Computed values

Formula & Case & Method & Remark & Result \\
\hline
amorphous 1:3:6 indium-gallium-zinc oxide & H atom (neighbours Zn at 1.75 Å (which has 3 O), In at 1.91 Å (5 O); nearest O at 2.40 and 2.52 Å) at an O vacancy holding two H (charge 0; as two H on metals; the missing O was bonded to 1 Ga and 3 Zn; nearest metals Ga at 1.6 Å, Zn at 2.1 Å, Zn at 2.2 Å, Zn at 2.7 Å and Zn at 3.4 Å) & DFT-r2SCAN & such values missed their lab check, which had only other elements; a learned potential made the glass; the sign means little, as η is near 1 & ²H quadrupole coupling constant C_Q -0.032 MHz; EFG asymmetry parameter η 0.99 \\
zero-bias junction of FE Hf₀.₅Zr₀.₅O₂(001) (Pca2_1) with O-terminated RuO₂(100) on both sides & 8 cation planes thick, ordered alloy, rutile RuO2 strained to fit the film, abrupt single-domain model, polarization counted from cubic fluorite, with 1 O added for each outermost cation at its top interface & r²SCAN+rVV10 & not checked against measurements; carriers spilled into the film in r2SCAN+rVV10, so barriers and fields reflect a pinned band edge, not the interface; sensitive to spin; such voltages were far off in lab checks, mostly with the wrong sign & built-in potential at zero displacement field (top minus bottom electron barrier) 1.75 V \\
individual Zr atom on the (111) surface of Cu & - & RPBE & the same calculation in r2SCAN+rVV10 missed its lab check on barriers; functionals disagree on its spin & adatom migration barrier for hopping in the most favorable direction 0.024 eV \\
heavily arsenic-doped ZnSe (F-43m, 1.4×10²¹ dopant atoms/cm³ on 6.25% of the selenium sites) & periodically repeated neutral dopants, lattice constants fixed at the undoped r2SCAN values, no SOC & TASK on r²SCAN geometries & not checked against measurements & number of free holes contributed by each dopant atom 1 \\